Calculated properties

Sr3CaSO3 (Pm-3m) / PBEsol / highest zone-centre vibration of the computed cell 357.0 cm⁻¹ / Poisson's ratio (Hill average) 0.227 / longitudinal speed of sound in a polycrystal 5.880 km/s / transverse speed of sound in a polycrystal 3.496 km/s / elastic Debye temperature 430.9 K
Pb2Se3S (Pm) / HSE06 / highest zone-centre vibration of the computed cell 385.8 cm⁻¹
CaMgSi2Ge (Pm) / r²SCAN / highest zone-centre vibration of the computed cell 399.2 cm⁻¹ / energy of mixing from CaMgSi3 and CaMgGe3 in the Pmn21 structure 11.85 meV/atom
GdSiO (C2/m), uniaxial [11-20] strain of -1% / r²SCAN / highest zone-centre vibration of the computed cell 502.8 cm⁻¹ / largest spin moment on one atom 6.903 μB / energy relative to the unstrained cell 0.950 meV/atom / uniaxial stress, positive in tension -1.710 GPa
KNa3Cu2As2 (potassium sodium copper arsenide) (Pm) / r²SCAN / highest zone-centre vibration of the computed cell 291.1 cm⁻¹ / energy of mixing from Na2CuAs and K2CuAs in the Cmcm structure 24.13 meV/atom
HgAlSI (P3m1) / PBEsol / highest zone-centre vibration of the computed cell 444.6 cm⁻¹
Sr3Mg2As4 (strontium magnesium arsenide) (C2/m) / r²SCAN / highest zone-centre vibration of the computed cell 286.8 cm⁻¹
Rb2MnI4 (rubidium manganese iodide) (I4/mmm), -2.25% (001) biaxial strain, out-of-plane dimension fixed / PBEsol / highest zone-centre vibration of the computed cell 166.9 cm⁻¹ / largest spin moment on one atom 4.292 μB / energy relative to the unstrained cell 4.868 meV/atom / mean in-plane stress, positive in tension -0.910 GPa
AlBP2 (Pmc2_1) / PBEsol / highest zone-centre vibration of the computed cell 705.3 cm⁻¹ / energy of mixing from BP and AlP in the P63mc structure 203.5 meV/atom
chalcopyrite CuGaTe2 / r²SCAN / highest zone-centre vibration of the computed cell 205.3 cm⁻¹
Zn2Si2AsP3 (C2) / PBEsol / highest zone-centre vibration of the computed cell 479.4 cm⁻¹ / energy of mixing from ZnSiP2 and ZnSiAs2 in the I-42d structure 3.840 meV/atom
Cs2AcLaSeS3 (Pm) / HSE06 / highest zone-centre vibration of the computed cell 235.9 cm⁻¹ / energy of mixing from Cs2AcLaS4 and Cs2AcLaSe4 in the P2/m structure 1.513 meV/atom
NaSr2AcTe2Se2 (P2/m) / HSE06 / highest zone-centre vibration of the computed cell 173.2 cm⁻¹ / energy of mixing from NaSr2AcTe4 and NaSr2AcSe4 in the P2/m structure 9.440 meV/atom
SiGeS2Se2 (P1) / PBEsol / highest zone-centre vibration of the computed cell 519.7 cm⁻¹ / energy of mixing from GeSSe and SiSSe in the Cc structure -4.617 meV/atom
GdIr2Si2 (gadolinium iridium silicide) (I4/mmm), under biaxial strain of +2% in the (001) plane / PET-OMat-S (machine-learned potential) / highest zone-centre vibration of the computed cell 460.6 cm⁻¹ / energy relative to the unstrained cell 13.89 meV/atom / mean in-plane stress, positive in tension 6.364 GPa
BaSrAg4S4 (C2/m) / HSE06 / highest zone-centre vibration of the computed cell 260.5 cm⁻¹ / energy of mixing from SrAg2S2 and BaAg2S2 in the P-3m1 structure 5.766 meV/atom
intermetallic CsRbLiBi (P2_1/m) / r2SCAN+D3(BJ)-ATM / highest zone-centre vibration of the computed cell 426.6 cm⁻¹
Hg4Se3S (P-43m) / r²SCAN / highest zone-centre vibration of the computed cell 230.6 cm⁻¹ / energy of mixing from HgSe and HgS in the F-43m structure 3.513 meV/atom
Rb4I3BrF4 (Amm2) / HSE06 / highest zone-centre vibration of the computed cell 261.3 cm⁻¹ / energy of mixing from RbBrF and RbIF in the I4/mmm structure -8.063 meV/atom
In2GaAlAs4 (indium gallium aluminum arsenide) (Pm) / MACE-MPA-0 (machine-learned potential) / highest zone-centre vibration of the computed cell 332.9 cm⁻¹ / energy of mixing from In3AlAs4 and Ga3AlAs4 in the Amm2 structure 18.17 meV/atom
KBeBr3 (potassium beryllium bromide) (Cmc2_1) / r²SCAN / highest zone-centre vibration of the computed cell 539.1 cm⁻¹
HgZn2SeTe2 (P2) / Stillinger-Weber (force field) (remark: doubtful: it relaxed to a cell whose proportions differ from the given one's by over 8%) / highest zone-centre vibration of the computed cell 270.8 cm⁻¹
Sr2CdSb2 (strontium cadmium antimonide) (Cmc2_1) / SevenNet-0 (machine-learned potential) / highest zone-centre vibration of the computed cell 123.5 cm⁻¹
Cs2NaInBr5Cl (I4mm) / PBEsol / highest zone-centre vibration of the computed cell 244.3 cm⁻¹ / energy of mixing from Cs2NaInCl6 and Cs2NaInBr6 in the Fm-3m structure 1.587 meV/atom
CsKRbBiF6 (R3) / r²SCAN / highest zone-centre vibration of the computed cell 443.4 cm⁻¹
Sr3NiO4 (strontium nickel oxide) (R-3c) / HSE06 / highest zone-centre vibration of the computed cell 637.1 cm⁻¹ / largest spin moment on one atom 1.510 μB
MnHfBr6 (R-3) / r²SCAN / highest zone-centre vibration of the computed cell 223.9 cm⁻¹ / largest spin moment on one atom 4.601 μB
ScCl3 (R-3) / r2SCAN+D3(BJ) / highest zone-centre vibration of the computed cell 358.6 cm⁻¹
NaAg2TiF7 (Cm) / r²SCAN / highest zone-centre vibration of the computed cell 548.8 cm⁻¹
La2Pt2Cd (C2/m) / PET-MAD-S 1.6 (machine-learned potential) / highest zone-centre vibration of the computed cell 146.9 cm⁻¹
MgCd3SeTe2S (Pm) / PBEsol+D3 / highest zone-centre vibration of the computed cell 356.4 cm⁻¹
zincblende BeO / r²SCAN / highest zone-centre vibration of the computed cell 934.7 cm⁻¹